Compound, System, Functional, Remark, Result
"Sn(NMe2)4 adsorbed on fluorinated monoclinic ZrO2(-111), with 18.0 F per nm²", associative (non-dissociative) adsorption at 0.75 nm⁻², r2SCAN+rVV10, "not checked against measurements; the surface is metastable, as it has a lower form; a bond of the surface opens", "adsorption energy, defined as E(adsorbate/surface) − E(surface) − E(free adsorbate) -2.18 eV"
outward F diffusion at NiSi(111) (Ni/Si termination), "axes b < a < c, the most weakly bound atom of an adsorbed layer of 5.2 F atoms/nm² (4 per cell), with the others left on the surface, from its most stable site 2.15 to 4.3 Å deep to that up to 2.15 Å deep", rev-vdW-DF2, not checked against measurements, attempt frequency at 300 °C 4.1e+12 s⁻¹
AlH(OH) + H channel of gas-phase AlH2(OH) dissociation, -, ωB97M-V//ωB97X-D3(BJ), not checked against measurements, BDE(0 K) 3.64 eV
gaseous CH3Br, name: bromomethane, ωB97M-V without VV10//ωB97X-D3(BJ), -, permanent dipole moment 1.82 D; orientationally averaged static electronic polarizability 5.50 Å³
the gas-phase silylation AlF3 + SiH4 → Al(SiH3)F2 + HF, -, ωB97X-D3(BJ), -, entropy of the singlet transition state relative to the separated reactants at 298 K and 1 bar -119.6 J/(mol K); ZPVE term in the enthalpy barrier for the singlet channel with respect to infinitely separated reactants -1.1 kJ/mol
monoclinic HfO2(-111) with hydroxyl coverages of 2.3 OH/nm² (terminal) and 2.3 OH/nm² (bridging), "reaction O-H* + O-ZnEt* → (O)2Zn* + C2H6 (later ligand exchange; following O-H* + ZnEt2 → O-ZnEt* + C2H6; the grafted Zn is bonded to one O and one OH of the surface), surface cell area 1.31 nm²", ωB97M-V//r2SCAN+rVV10, not checked against measurements, "reaction energy to the separated products 1.37 eV; energy of reaction to the separated products, best of the sites examined 1.29 eV; pre-desorption reaction energy (to adsorbed products) 0.96 eV; desorption energy E_des (gaseous product) 0.41 eV"
amorphous phase of In-Ga-Zn-O with 2:3:1 cation stoichiometry, "In atom (bonded to 5 O at 2.04 to 2.33 Å), no defects, quench #2", LAK on r2SCAN geometries, "such values missed their lab check, which had only other elements; a learned potential made the glass", C_Q(¹¹⁵In) -215 MHz
"amorphous Si3N4 with 4.3 NH2 and 4.3 NH per nm², carrying the product of N-H* + MoO2Br2 → N-MoO2Br* + HBr", "reaction MoO2Br* + H2 → MoHO2* + HBr, 1.16 nm² cell, gas at 10 Pa", transition-state theory on optB88-vdW//r2SCAN+rVV10, not checked against measurements; its edge-sharing tetrahedra may be unusually reactive; one patch of a glass that a learned potential made; the precursor's own reaction is doubtful; the slab has a lower form, "activation energy for reaction out of the adsorbed state from the Arrhenius equation at 250 °C 1.25 eV; log10 k_fwd (k_fwd in s⁻¹, adsorbed reactant) at 250 °C -2.1; base-10 logarithm of the reactive sticking coefficient, 250 °C -14.6"
"Ru(0001)-p(2×2)-O (θ = 1/4, hcp sites)", "C atom (bonded to 3 F and C) of intact adsorbed CF3COOH, surface coverage 0.99 nm⁻²", r2SCAN+rVV10, -, smallest bonded C–F distance 1.33 Å; C-F bond length (max) 1.34 Å; interatomic distance between bonded C atoms 1.54 Å; height above the topmost non-hydrogen atom of the adsorbate-free surface 3.3 Å
gas-phase reaction GaEt3(OH2) → GaEt3 + H2O, -, a collision-limit estimate on PBE0-D3(BJ), not checked against measurements; at the collision or kT/h limit, common logarithm of an upper bound on the high-pressure-limit rate constant in s⁻¹ at 300 °C 13.1
bare RuAl(110) surface, "surface Ru atom (bonded to 6 Al and 4 Ru, and to C of the adsorbate; 0.1 Å above the adsorbate-free surface's top heavy atom; one of 2 alike) beside reacted tricarbonyl(2,3-dimethylbutadiene)ruthenium (split into C8H10O2Ru (on Al and Ru) and CO (on Ru)), surface coverage 1.00 nm⁻²", r2SCAN+rVV10, other products may be lower, smallest bonded Ru–Al distance 2.55 Å; Ru-Al bond length (max) 2.65 Å; shortest Ru–Ru bond 2.93 Å; largest bond length d(Ru–Ru) 3.02 Å; ruthenium–carbon bond distance to the adsorbate 2.06 Å
aqueous cleavage of the Si-O bond of Si(OSi(OH)3)2(OH)-OSi(OH)3 (a cluster model of SiO2) by HF, "3 added explicit waters, c(etchant) = 1 mol/L, along the associative path", LC-ωPBE-D3(BJ)/SMD//B3LYP-D4, this method missed its lab check, Gibbs energy of activation at 25 °C taken as the largest increase from the reactants or any preceding minimum 63.6 kJ/mol; log10 of the reaction rate per bond in 1/s from the Eyring equation at 25 °C with 1 M etchant 1.7